Simulation summary

Q: What does r2SCAN+rVV10 give for the reaction O-Hf(C5H5)(NMe2)2* + iPrOH → O-Hf(C5H5)(NMe2)(OiPr)* + HNMe2 (co-reactant's ligand exchange; following O-H* + HfCp(NMe2)3 → O-Hf(C5H5)(NMe2)2* + HNMe2; the grafted Hf is bonded to one O of the surface) on α-cristobalite SiO2(101) with 4.9 single Si-OH groups per nm² (in-plane supercell area 1.63 nm²) (remark: not checked against measurements)?
A: The E_ads before reaction (negative = bound) is -0.95 eV and the overall reaction energy at the best site found, separated reactants to separated products is -0.87 eV.

Task: estimate the HSE06-D3(BJ)//r2SCAN+rVV10 result for the reaction Si-H* + Zr(NMe2)4 → Si-Zr(NMe2)3* + HNMe2 (ligand exchange on a hydrogen-ended surface) on Si(100)-(2×1):H, one H per surface dimer atom (in-plane supercell area 1.18 nm²) (remark: not checked against measurements).
Answer: E_ads before reaction (negative = bound) -0.81 eV, overall reaction energy, from separated reactants to separated products -0.52 eV, energy of reaction from isolated reactants to adsorbed products, before any product desorbs -0.96 eV and desorption energy of the gas-phase product 0.44 eV